Calculated properties

CoAl2Si2 (C2/m), (010) surface, 5.5 Å film by DFT (PBEsol) => N(E) within ~0.2 eV of E_F 0.409 states/eV per atom
Ga₂CoIr (P4/mmm, No. 123), (1 1 0) slab, 6.3 Å thick film by r2SCAN meta-GGA => N(E) within ~0.2 eV of E_F 0.348 states/eV per atom, near-E_F spin polarization 12.21 %, maximum local spin moment 1.702 Bohr magnetons
Co₅Fe (Cmmm, No. 65), (0 1 0) slab, 10.5 Å thick film by HSE06 hybrid DFT => N(E) within ~0.2 eV of E_F 0.344 states/eV per atom, near-E_F spin polarization -47.43 %, maximum local spin moment 3.283 Bohr magnetons
Ru₂TiGe (Fm3̄m, No. 225), (1 1 0) slab, 4.3 Å thick film by HSE06 hybrid DFT => N(E) within ~0.2 eV of E_F 0.394 states/eV per atom
Al₂NiSr (R3̄m, No. 166), (112̄0) slab, 12.5 Å thick film by DFT-LDA => N(E) within ~0.2 eV of E_F 0.736 states/eV per atom
Ti₅Si (Cmmm, No. 65), (1 0 0) slab, 5.9 Å thick film by r2SCAN+rVV10 => N(E) within ~0.2 eV of E_F 1.065 states/eV per atom
AgV₃S₆ (R3̄, No. 148), (112̄0) slab, 10.9 Å thick film by vdW-DF-cx (remark: doubtful: the cells may differ in a second way, such as a distortion that only some of them made, so their differences needn't come from the stated change) => N(E) within ~0.2 eV of E_F 0.434 states/eV per atom
Co2Sn3 (P63/mmc) by DFT (PBEsol) => N(E) within ~0.2 eV of E_F 0.721 states/eV per atom, Voigt–Reuss–Hill shear modulus 53.26 GPa, modulus of elasticity (Hill average) 139.1 GPa, C11 170.3 GPa, C12 91.27 GPa, C13 95.10 GPa
InPt₃ (I4/mmm, No. 139) by r2SCAN meta-GGA => N(E) within ~0.2 eV of E_F 0.826 states/eV per atom, ⟨v_F⟩ 3.627 10⁵ m/s
Ti2VSi6 (C222), (001) surface, 12.9 Å film by r2SCAN meta-GGA => N(E) within ~0.2 eV of E_F 0.527 states/eV per atom
Pd₄Si (P4/nbm, No. 125), (1 0 1) slab, 9.1 Å thick film by HSE06 hybrid DFT => N(E) within ~0.2 eV of E_F 0.288 states/eV per atom
Bi₂RhY (P4/nmm, No. 129), (1 0 0) slab, 6.8 Å thick film by BEEF-vdW => N(E) within ~0.2 eV of E_F 0.445 states/eV per atom
RhPt2Ni2Al5, (110) film, about 8 Å thick (on the ordered crystal's own axes) by HSE06 hybrid DFT => N(E) within ~0.2 eV of E_F 0.285 states/eV per atom
MnMoNbTa (F4̄3m, No. 216), (1 1 0) slab, 4.4 Å thick film by DFT (PBEsol) (remark: doubtful) => N(E) within ~0.2 eV of E_F 1.269 states/eV per atom
Pt₂Mg₅ (C2/c, No. 15), (0 0 1) slab, 3.7 Å thick film by r2SCAN+D3(BJ)+SOC (remark: doubtful) => N(E) within ~0.2 eV of E_F 0.409 states/eV per atom
MoW₆ (I4/mmm, No. 139), (0 0 1) slab, 11.0 Å thick film by DFT (PBEsol) => N(E) within ~0.2 eV of E_F 0.826 states/eV per atom
NiSrGeN (P4/nmm, No. 129) by r2SCAN meta-GGA (remark: doubtful) => N(E) within ~0.2 eV of E_F 0.271 states/eV per atom
PdNb₈, (001) slab, roughly 14 Å in thickness, a {110} face of the cubic parent, outermost niobium substituted with zirconium by DFT (PBEsol) => N(E) within ~0.2 eV of E_F 1.427 states/eV per atom
MoNb₂Ti (F4̄3m, No. 216), (1 1 0) slab, 9.1 Å thick film by r2SCAN meta-GGA => N(E) within ~0.2 eV of E_F 1.257 states/eV per atom
Al₄Co₂Ir (R3̄m, No. 166), (0001) slab, 12.9 Å thick film by vdW-DF => N(E) within ~0.2 eV of E_F 0.637 states/eV per atom
TiSi (Cmmm, No. 65), (1 0 0) slab, 12.6 Å thick film by rVV10 (remark: doubtful) => N(E) within ~0.2 eV of E_F 0.638 states/eV per atom
AlPd₄YMg₂ (R3̄m, No. 166), (112̄0) slab, 11.3 Å thick film by HSE06 hybrid DFT => N(E) within ~0.2 eV of E_F 0.393 states/eV per atom
Ga₂Mg₄N (I4₁/amd, No. 141), (1 1 0) slab, 4.5 Å thick film by HSE06 hybrid DFT (remark: doubtful) => N(E) within ~0.2 eV of E_F 0.149 states/eV per atom
PtSnGe (F4̄3m, No. 216), (1 1 0) slab, 11.0 Å thick film by r2SCAN+SOC (remark: doubtful) => N(E) within ~0.2 eV of E_F 0.392 states/eV per atom